First-principles data

Task: estimate the r²SCAN on HSE06 geometries result for interstitial titanium in ZB GaAs (charge +1, spin 3/2, about Td symmetry, nucleus: As with 4 Ga at 2.46 to 2.53 Å and 1 Ti at 2.85 Å, 2.85 Å from the atom with the most spin, mean of 6 alike).
Answer: quadrupole coupling constant e²qQ/h of ⁷⁵As -11.6 MHz and Voronoi spin population of the atom 0.086 electrons